DFT results

Calculations on Ti2SiC in R3m with vdW-DF2 yield a density of states within about 0.2 eV of the Fermi energy of 0.534 states/eV per atom and an average v_F of 3.873 10⁵ m/s.
With DFT-r2SCAN, we obtain for ZrSi2C3 in P3m1 (remark: doubtful) a directionally averaged hole effective mass (harmonic mean) of 1.001 m_0.
With DFT-r2SCAN, we obtain for AgCuZnSnTe4 in I-4 a volumetric mass density of 5.920 g/cm³, a mean nearest-neighbour (NN) spacing of 2.636 Å, an a-axis length of 6.235 Å, a unit cell dimension c of 12.49 Å and a mean bond length between the Sn site and its 4 nearest neighbours of 2.812 Å.
With HISS+SOC, we obtain for InAl4N2P3 in R3m (+3% (10-10) biaxial strain) a calculated direct gap E_g,dir of 0.642 eV, a strain energy E_s of 21.80 meV per atom and an average in-plane stress (tensile positive) of 6.723 GPa.